First-principles data

When Ba2Zn4Sn3Bi [P-4m2] is calculated with DFT (r2SCAN), the Fermi-level density of states g(EF) in the presence of SOC is 0.19 per eV per atom.
We ran r2SCAN+rVV10 on triclinic C4H12N6O3 [No. 2] and found that its C45 is 1.3 GPa, its C46 is 0.7 GPa and its C56 is 1.8 GPa.
We ran DFT (r2SCAN) on tetragonal Ir1 Nb1 Rh2 [No. 123] and found that its atomic volume is 14.6 A^3/atom.
When rhombohedral Na6 Np1 O6 [No. 148] is calculated with DFT (r2SCAN), the formation energy is -2.21 eV/atom.